DFT results

crystal & symmetry & theory & net magnetization [μB/atom] \\
\hline
Sn$_{3}$Ir$_{2}$Te$_{3}$ & R$\bar{3}$, no. 148 & r2SCAN+rVV10 & 0.00 \\
MnZrN$_{2}$ & P2/c, no. 13 & DFT-r2SCAN & 0.00 \\
MgGaSbSe & Pmn2$_{1}$, no. 31 & DFT-PBE & 0.00 \\
K2Sr2OI4 & Ibam & r2SCAN+rVV10 & 0.00 \\
PaIrGa$_{2}$ & Cmcm, no. 63 & DFT-PBEsol & 0.00 \\
KGeClF2 & P21/m & DFT-r2SCAN & 0.00 \\
Ba(IO$_{3}$)$_{2}$ & Cm, no. 8 & optB86b-vdW & 0.00 \\
ZnBeBr4 & I222 & r2SCAN+rVV10 & 0.00 \\